DFT results

Crystal & System & Method & Remark & ε(+1/0) − E$_{VBM}$, 4H-SiC [eV] \\
\hline
interstitial H near the interface of SiO2 on the polar faces of 4H-SiC (model 3) & 5.0 Å into the 4H-SiC from interface 1, the Si face, (0001), of 4H-SiC against SiO2, bonded to 1 C + 1 Si at charge +1, bonded to 4 Si at charge -1 & TASK & one site in one model; a metastable level in HSE06; the same calculation in HSE06 missed its lab check & 2.44 \\